Task: estimate the r²SCAN result for hexagonal Ni5Pt [P-62m, No. 189].
Answer: volume 11.5 Å³ per atom

Task: estimate the r²SCAN result for Th2Pt4BeSi3 [P-4m2].
Answer: quadrupole coupling size (Be) 0.135 MHz and highest NQR line (Be) 0.067 MHz

Task: estimate the r²SCAN result for tetragonal TaNb4Mo5 [P4/mmm, No. 123].
Answer: elastic constant (C11) 396 GPa, elastic constant (C12) 147 GPa, elastic constant (C13) 148 GPa, elastic constant (C33) 397 GPa, elastic constant (C44) 57.3 GPa and elastic constant (C66) 56.8 GPa

Q: What does r²SCAN give for tetragonal Sc3RuPt2 [P4/mmm, No. 123]?
A: The unscreened plasma energy of free electrons is 4.95 eV, the least unscreened plasma energy over polarisations is 3.90 eV, the lowest plasmon is 11.87 eV, the plasmonic quality −ε1/ε2 at 633 nm is 0.59, the sunlight absorbed by an opaque piece is 40 % and the daylight through a 10 nm film is 41 %.

Task: estimate the r²SCAN result for rhombohedral BaAg9In2 [R-3m, No. 166].
Answer: electrons per atom (filled shells, In 5p) 2.3 and band centre from the Fermi level (filled shells, In 5p) -2.73 eV

Task: estimate the r²SCAN result for La2ON [R-3m].
Answer: unscreened plasma energy of free electrons 5.23 eV, lowest plasmon 2.12 eV, width of clear window above plasmon 0.75 eV, plasmonic quality −ε1/ε2 at 633 nm 3.0, sunlight absorbed by an opaque piece 38 % and daylight through a 10 nm film 95 %

Task: estimate the r²SCAN result for tetragonal YMg2Ga9 [P4/mmm, No. 123].
Answer: unscreened plasma energy of free electrons 7.24 eV, least unscreened plasma energy over polarisations 6.68 eV, lowest plasmon 13.93 eV, plasmonic quality −ε1/ε2 at 633 nm 1.3, sunlight absorbed by an opaque piece 17 % and daylight through a 10 nm film 11 %

Task: estimate the r²SCAN result for the 193Ir Mössbauer parameters of tetragonal IrCuZn2 [P4/mmm, No. 123].
Answer: isomer shift against Ir metal (Ir) -1.08 mm/s

Q: What does r²SCAN give for hexagonal La3RuAl3Sn2 [P-62m, No. 189] (remark: metallic, and in good metals electrons carry most of the heat)?
A: The bulk over shear modulus is 1.65, the longitudinal sound speed is 4.45 km/s, the transverse sound speed is 2.58 km/s, the mean sound speed is 2.86 km/s, the Debye temperature is 292 K and the minimum lattice thermal conductivity is 0.63 W/(m K).

Task: estimate the r²SCAN result for Zr3Fe2In3 [P-62m].
Answer: electrons per atom (filled shells, Zr 4d) 3.2, band centre from the Fermi level (filled shells, Zr 4d) -1.96 eV, electrons per atom (filled shells, Fe 3d) 6.7, band centre from the Fermi level (filled shells, Fe 3d) -2.26 eV, electrons per atom (filled shells, In 5s) 1.1 and band centre from the Fermi level (filled shells, In 5s) -6.19 eV

Q: What does r²SCAN give for orthorhombic ScZn4Ga2 [Cmmm, No. 65]?
A: The unscreened plasma energy of free electrons is 5.84 eV, the least unscreened plasma energy over polarisations is 5.70 eV, the lowest plasmon is 13.59 eV, the plasmonic quality −ε1/ε2 at 633 nm is 0.01, the sunlight absorbed by an opaque piece is 35 % and the daylight through a 10 nm film is 14 %.

Q: What does r²SCAN give for orthorhombic AcAg2BSe4 [I222, No. 23]?
A: The nearest neighbours (B–Se) is 2.07 Å, the nearest neighbours (Ag–Se) is 2.61 Å and the nearest neighbours (Ac–Se) is 3.22 Å.